First-principles data

orthorhombic Ga4Al2P5As (No. 25), -1% uniaxial strain along [010]
functional: DFT (PBEsol)
first-shell Ga bond distance (max.): 2.417 Å
⟨ε_⊥⟩: 0.240 %

cubic gallium (No. 220), -1% biaxial strain in the (111) plane
functional: r2SCAN meta-GGA
remark: doubtful
first-shell Ga bond distance (max.): 2.800 Å

orthorhombic Ni3Zn3GaSb (No. 38), +2.4% biaxial strain in the (001) plane
functional: DFT (PBEsol)
first-shell Ga bond distance (max.): 2.816 Å
strain perpendicular to the (001) plane: -2.969 %

monoclinic InGa3O6 (No. 8), +3% biaxial strain in the (001) plane
functional: DFT (PBE)
first-shell Ga bond distance (max.): 2.194 Å
strain perpendicular to the (001) plane: -1.657 %

orthorhombic InGaTe2 (No. 23), +0.75% uniaxial strain along [100]
functional: DFT (PBE)
first-shell Ga bond distance (max.): 3.640 Å
⟨ε_⊥⟩: -0.194 %

KYGa2Sb2 (Pmm2)
functional: DFT (PBE)
first-shell Ga bond distance (max.): 2.776 Å

monoclinic In4GaAlN6 (No. 8), -1.2% uniaxial strain along [100]
functional: r2SCAN meta-GGA
first-shell Ga bond distance (max.): 1.969 Å
⟨ε_⊥⟩: 0.355 %

Sr2Ga3Al5 (P2), -2.4% uniaxial strain along [001]
functional: DFT (PBEsol)
first-shell Ga bond distance (max.): 2.675 Å
⟨ε_⊥⟩: 0.673 %